Calculated properties

With LDA, we obtain for a substitutional copper impurity at the iridium site in Sc4IrBi2 in #15 (on 1 of 4 sublattice sites) (remark: doubtful: it includes the strain energy of another functional's geometry) a substitutional energy of 1.74 eV. Calculations on ScCl2Br in #12 with r²SCAN+D3(BJ) yield a ΔHf of -2.38 eV atom⁻¹. With PBEsol, we obtain for a substitutional cadmium impurity at the vanadium site in MgV2O5 in #63 (25% Cd doping) a cell length a of 3.536 Å, a lattice parameter b of 9.873 Å, a length of lattice vector c of 12.65 Å, an average distance from the dopant site to its nearest neighbor of 2.009 Å and a relative variation of the volume per atom of 9.828 %. With PBEsol, we obtain for a neutral yttrium-on-palladium antisite (next to 8 Pd and 4 Y) in Y2Pd5Ag in #139 (32 atoms/cell) an electronic DOS in a window of about ±0.4 eV centered on the Fermi energy of 0.279 states/eV per atom. Calculations on a substitutional chlorine impurity at the selenium site (next to 2 Cu and 2 Rh) in Cu2RhSe4 in #10 (on 1 of 16 sublattice sites) with PBEsol yield an electronic DOS in a window of about ±0.4 eV centered on the Fermi energy of 0.389 states/eV per atom. With r²SCAN+rVV10, we obtain for Fe4CoAl5 in #123 an electronic DOS in a window of about ±0.4 eV centered on the Fermi energy of 0.766 states/eV per atom, an electron spin polarization in an energy window around EF of -68.81 % and a largest atomic spin magnetic moment of 1.158 μB. Calculations on a substitutional nickel impurity at the silver site in monoclinic Ag2CO3 (on 1 of 12 sublattice sites) with PBEsol yield a cell length a of 3.144 Å, a lattice parameter b of 9.537 Å, a length of lattice vector c of 4.944 Å, a mean dopant–neighbour distance over the 3 closest atoms of 2.015 Å and a relative variation of the volume per atom of -0.906 %. Calculations on a film with its surfaces parallel to the (100) planes of MgLa2P2 (ca. 12 Å thick, in the ordered crystal's own setting) with PBEsol yield a work function φ of 2.94 eV. Calculations on NbPt2 in #139 with PBEsol yield a lowest ω_opt(Γ) (< 0 if imaginary) of 111.5 cm^-1. With TM, we obtain for a substitutional lead impurity at the silicon site in wurtz-stannite MgCu2SiS4 (on 1 of 4 sublattice sites) (remark: doubtful: it includes the strain energy of another functional's geometry) a substitutional energy of 2.30 eV. Calculations on a neutral antimony-site vacancy in GaAl2PSb2 in #8 (30 atoms/cell) with HSE06 (remark: doubtful) yield a computed maximum bandgap in the neighbourhood of the Fermi energy of 0.685 eV and a computed energy gap between occupied and unoccupied states of 0.000 eV. With SevenNet-l3i5+D3(BJ) (machine-learned potential), we obtain for LaAlNb2O8 in #3 a ΔHf of -2.83 eV atom⁻¹. With r2SCAN, we obtain for La2NiZnO6 in #12 a computed maximum bandgap in the neighbourhood of the Fermi energy of 1.157 eV and a computed energy gap between occupied and unoccupied states of 1.157 eV. Calculations on the RbKCaH4 (100) surface in #107 (t_film = 4.4 Å) with HSE12s yield an E_vac − E_CBM of 0.68 eV. With r2SCAN, we obtain for TeSeO4 in #46 a median optical transition energy of 6.829 eV. Calculations on the Cs2HfCl4Br2 (100) surface in #12 (t_film = 12.7 Å) with HISS+SOC yield an E_vac − E_CBM of 1.79 eV. With r²SCAN-L, we obtain for Ta2WS5Se in #8 an electronic DOS in a window of about ±0.2 eV centered on the Fermi energy of 0.571 states/eV per atom. Calculations on a neutral barium self-interstitial in Ba2Rh5Ge4 in #69 (33 atoms/cell) with r2SCAN yield an electronic DOS in a window of about ±0.4 eV centered on the Fermi energy of 0.357 states/eV per atom. With r2SCAN, we obtain for SiGe7N16 in #148 an atomic volume of 8.4 Å3/atom. Calculations on a substitutional manganese impurity at the cobalt site (site 2 of 4) in Co4Si5 in #11 (on 1 of 16 sublattice sites) with PBEsol yield a substitutional energy of 0.48 eV. With HSE06, we obtain for a substitutional lithium impurity at the scandium site in thortveitite-type Sc2Si2O7 (on 1 of 8 sublattice sites) a computed maximum bandgap in the neighbourhood of the Fermi energy of 4.104 eV, a computed energy gap between occupied and unoccupied states of 2.067 eV, a total spin magnetic moment of the cell of 2 μB and a largest atomic spin magnetic moment of 0.613 μB. With r²SCAN+SOC, we obtain for a neutral aluminum-site vacancy (next to 5 Al, 4 Cu and 2 Ru) in RuCu4Al5 in #8 (30 atoms/cell) an electronic DOS in a window of about ±0.4 eV centered on the Fermi energy of 0.336 states/eV per atom. Calculations on a neutral sulfur-site vacancy (next to 1 Mo and 2 Ta) in TaMoS2Se2 in #26 (24 atoms per supercell, pure elements as reference) with r²SCAN+SOC (remark: doubtful: it includes the strain energy of another functional's geometry) yield a defect formation energy of 3.11 eV. With LDA, we obtain for a neutral lanthanum-on-nickel antisite (site 2 of 3) in La2Ni4GeSi3 in #115 (30 atoms/cell) an electronic DOS in a window of about ±0.4 eV centered on the Fermi energy of 0.528 states/eV per atom.